Simulation summary

When electrons in C7H2Ag2O6 (C2/c) is calculated with r2SCAN + spin-orbit coupling (remark: The electrons are so heavy that they may hop rather than move in bands, which the calculation assumes), the highest power factor over relaxation time (900 K) is 9.7 ×10¹⁰ W/(m K² s).

We ran DFT-r2SCAN on the 193Ir Mössbauer spectrum of CaYIrO6 (P-31c) and found that its quadrupole splitting (Ir) is 1.89 mm/s, its field gradient Vzz (Ir) is 12.2 ×10²¹ V/m² and its field gradient's asymmetry (Ir) is 0.00.

When Ba2IrGa6 (P-3m1) is calculated with DFT-r2SCAN, the quadrupole coupling size (Ir) is 60.5 MHz and the highest NQR line (Ir) is 30.3 MHz.

When the 193Ir Mössbauer spectrum of Sr2Ir2O7 (Fd-3m) is calculated with DFT-r2SCAN, the quadrupole splitting (Ir) is -3.05 mm/s, the field gradient Vzz (Ir) is -19.8 ×10²¹ V/m² and the field gradient's asymmetry (Ir) is 0.00.

When SrGeS2 (Pm) is calculated with DFT-r2SCAN, the rms displacement at 298 K (Sr, a) is 0.094 Å, the rms displacement at 298 K (Sr, b) is 0.091 Å, the rms displacement at 298 K (Sr, c) is 0.109 Å, the rms displacement at 298 K (Ge, a) is 0.116 Å, the rms displacement at 298 K (Ge, b) is 0.112 Å and the rms displacement at 298 K (Ge, c) is 0.097 Å.

When the 197Au Mössbauer spectrum of K8AuI4Br3 (R-3m) is calculated with r2SCAN+rVV10, the quadrupole splitting (Au) is -0.25 mm/s, the field gradient Vzz (Au) is -2.36 ×10²¹ V/m² and the field gradient's asymmetry (Au) is 0.00.

We ran r2SCAN+rVV10 on Cu2HgI3Br (Cm) and found that its quadrupole coupling size (Hg) is 104 MHz and its highest NQR line (Hg) is 53.9 MHz.

When Cs4Nb3Si4O17 (C2/m) is calculated with r2SCAN shifted to the HSE06 gap, the refractive index at 589 nm is 1.39.

We ran DFT-r2SCAN on the 197Au Mössbauer spectrum of SrScAu (P4/nmm) and found that its quadrupole splitting (Au) is -1.37 mm/s, its field gradient Vzz (Au) is -12.9 ×10²¹ V/m² and its field gradient's asymmetry (Au) is 0.00.

We ran r2SCAN+U on Ba2CoSbO6 (I4/mmm) and found that its mean Bader charge (O) is -1.32 e.

We ran r2SCAN+rVV10 with HSE06 band edges on CuPd(110) deposited on AlPO4(10−12) (berlinite structure) and found that its electron barrier is 3.57 eV.

We ran r2SCAN + spin-orbit coupling on RhPd12Au3 (P4/mmm) and found that its magnetic anisotropy constant is 0.13 MJ/m³, its magnetic anisotropy energy is 0.20 meV per magnetic atom, its magnetic anisotropy field is 1.4 T, its magnetic hardness parameter is 1.73 and its bound on the energy product is 11 kJ/m³.

We ran DFT-r2SCAN on CrRh3 (P63/mmc) (remark: With all its spins parallel, the crystal lies 28 meV per spin above this order in r2SCAN, which is far more than in the model. So its spins don't follow the model, and none of these values can be relied on) and found that its Curie Weiss temperature is 369 K.

We ran r2SCAN+rVV10 on Ag2NpBr6 (P-31m) and found that its theoretical band gap is 1.15 eV.

When La6Ir2C (P2_1/c) is calculated with DFT-r2SCAN, the field gradient Vzz (Ir) is 28.3 ×10²¹ V/m², the field gradient's asymmetry (Ir) is 0.14, the quadrupole coupling size (Ir) is 558 MHz and the highest NQR line (Ir) is 280 MHz.

When Pd3Pt2Au (P4/mmm) is calculated with r2SCAN + spin-orbit coupling, the magnetic anisotropy constant is 0.96 MJ/m³ and the magnetic anisotropy energy is 0.11 meV per magnetic atom.

We ran r2SCAN + spin-orbit coupling on holes in Sr2GeTe2S2 (P2_1/m) (remark: The undoped crystal's own electrons and holes change the coefficient by 10 μV/K or more up to 10¹⁸ per cm³ at 600 K and up to 10¹⁹ at 900 K, and the second set's often at heavier doping and lower temperature too. Those values hang on the gap, and on giving electrons and holes the same relaxation time. r2SCAN usually makes a gap too narrow. HSE06 gives these bands a gap of 0.99 eV) and found that its Seebeck coefficient at 900 K (doping 1e+18 per cm³) is 7 μV/K.

We ran DFT-r2SCAN on Sr3Ru2O9 (P-1) and found that its electrons per atom (filled shells, Ru 4d) is 5.4, its band centre from the valence band top (filled shells, Ru 4d) is -5.22 eV, its electrons per atom (filled shells, O 2p) is 4.9 and its band centre from the valence band top (filled shells, O 2p) is -3.25 eV.

When Ca4AgZn2 (I4/mmm) is calculated with DFT-r2SCAN, the nearest neighbours (Ca–Ag) is 3.18 Å and the nearest neighbours (Ca–Zn) is 3.18 Å.

We ran DFT-r2SCAN on InGa2N3 (Cc) (remark: signs depend on the cell's orientation) and found that its second-harmonic coefficient (d12) is -2.80 pm/V, its second-harmonic coefficient (d32) is 2.28 pm/V, its second-harmonic coefficient (d33) is 1.84 pm/V, its second-harmonic coefficient (d31) is 1.78 pm/V, its second-harmonic coefficient (d11) is 1.69 pm/V and its second-harmonic coefficient (d13) is -0.11 pm/V.

We ran HSE06 + spin-orbit coupling on holes in W2MoS6 (P3m1) and found that its highest power factor over relaxation time (with a coefficient of at least 100 microvolt per K, 300 K) is 2.9 ×10¹⁰ W/(m K² s) and its highest power factor over relaxation time (with a coefficient of at least 100 microvolt per K, 600 K) is 7.4 ×10¹⁰ W/(m K² s).

We ran r2SCAN+rVV10 shifted to the HSE06 gap on C28H22Br4O4 (P-1) and found that its direct absorption at 589 nm is 26 per μm.

We ran r2SCAN with HSE06 band edges on Cl incorporated on the O sublattice in Ba3Ti2O7 (Fmm2) (growth environment most conducive to this defect, lattice site 8c (0, 0.19, 0.51)) (remark: further charges may be stable) and found that its formation energy with Fermi level at valence band top (charge +1) is -2.36 eV and its formation energy with Fermi level at valence band top (charge 0) is 1.50 eV.

We ran r2SCAN + spin-orbit coupling on ZrMnCoSi2 (I-4m2) and found that its orbital moments (spins along c, Zr) is 0.001 μB, its orbital moments (spins along c, Mn) is 0.023 μB, its orbital moments (spins along a, Zr) is 0.004 μB and its orbital moments (spins along a, Mn) is 0.025 μB.